We ran a mean-field microkinetic model on r2SCAN+rVV10//rev-vdW-DF2 (worse than guessing on published processes) on thermal ALD of Rh on Rh(211) from Rh(C2H4)2(acac), then B2H6 (doses: 10 Pa for 2 s then 100 Pa for 10 s, with 5 s purges, acac: acetylacetonate) (remark: this model missed its lab check; every site acts as a step edge in the model; the model has no sink for the precursor's carbon, so any that stays limits growth; saturation is unsure, as dense layers rebuild the surface; the slab's lower magnetic state isn't used; no growth of Rh, with solid B favoured; that may be false, as this functional puts deposition too far uphill) and found that its net Rh growth per cycle (200 °C) is 0.00 atoms/nm², its net Rh growth per cycle (300 °C) is 0.00 atoms/nm² and its net Rh growth per cycle (400 °C) is 0.00 atoms/nm².